DFT results

We ran hybrid DFT (HSE06) on O_As in Na3As in P6_3/mmc, #194 and found that its E(+1/0) - E_VBM is 0.74 eV and its E_CBM - E(+1/0) is 0.00 eV.
When the (010) AlVO4 surface in P-1, #2 (O termination above AlVO (out of Al2VO2), O and O, from the bulk band edges) is calculated with DFT (r2SCAN), the IP is 7.89 eV.
When the (010) surface of SrAu2SnS4 in I222 (ending in AuS2 over SrSn, from the bulk band edges) is calculated with r2SCAN+rVV10, the IP is 5.27 eV.
When the (101) Sr3Ga2O6 surface in I4/mmm, #139 (GaO termination above O, from the bulk band edges) is calculated with DFT (r2SCAN), the IP is 4.75 eV.
When the (310) Li3NbO4 surface in I-43m, #217 (LiO (out of Li3NbO4) termination above a half-occupied layer of Li4O4, Li2NbO3 (out of Li3NbO4) and Li2NbO3) is calculated with DFT (r2SCAN), the displacement of surface oxygen atoms away from the middle of the slab is 0.00 Å and the displacement of surface lithium atoms away from the middle of the slab is -0.23 Å.
When v_Te in Mg3TeO6 in R-3, #148 (3b position, fractional coordinates 0, 0, 0.5) is calculated with r2SCAN with HSE06 band edges, the number of unpaired spins in charge state +4 is 0.00, the number of unpaired spins in charge state +3 is 1, the number of unpaired spins in charge state +2 is 0.00, the number of unpaired spins in charge state +1 is 1, the number of unpaired spins in charge state 0 is 0.00 and the number of unpaired spins in charge state -2 is 0.00.
When the (001) orthorhombic PbCl2 surface (Cl termination above Pb) is calculated with r2SCAN+rVV10, the surface formation energy is 0.28 J/m².
When the (10-10) BaSrVF6 surface in P-31c, #163 (Sr (out of SrVF2) termination above 2 F, VF2 (out of SrVF2) and 2 F) is calculated with r2SCAN+U, the surface formation energy is 0.70 J/m².
We ran r2SCAN with HSE06 band edges on O_F in BaMgAsF in P4/nmm, #129 (at the defect's most favorable μ limit) and found that its formation energy for E_F in the middle of the band gap is 1.41 eV.
We ran DFT (r2SCAN) on Ba2PdO3 in Immm, #71 and found that its E above hull is 0.0 meV atom⁻¹, its cohesion energy is 4.98 eV per atom and its crystal density is 6.78 g/cm³.
When a random solid solution of Sr4Ir0.5Pd0.5O6 in R-3c, #167 is calculated with DFT (r2SCAN), the atomic volume is 14.8 Å³ per atom.
We ran r2SCAN+rVV10 with HSE06 band edges on Cd vacancy in wurtzite CdS in P63mc and found that its E(+2/0) - E_VBM is 0.64 eV, its E_CBM - E(+2/0) is 1.59 eV, its E(-1/-2) - E_VBM is 1.10 eV and its E_CBM - E(-1/-2) is 1.13 eV.
We ran r2SCAN+U on the (10-10) Na14Mn2O9 surface in P-3, #147 (Na termination above NaO) and found that its local moment on the manganese atoms nearest the surface is 3.81 μ_B.
When the (010) surface of CsCuUSe3 in Cmcm (ending in Cs over 2 Se) is calculated with r2SCAN+rVV10, the displacement of surface cesium atoms away from the middle of the slab is -0.33 Å.
When In_Ge in CuInGeSe4 in I-4, #82 (at the defect's most favorable μ limit) is calculated with r2SCAN+rVV10 with HSE06 band edges, the formation energy for E_F in the middle of the band gap is 0.19 eV.
When the (110) K(NH3)2NH2 surface in C222_1, #20 (H termination above H and NH3, from the bulk band edges) is calculated with r2SCAN+rVV10, the IP is 4.09 eV.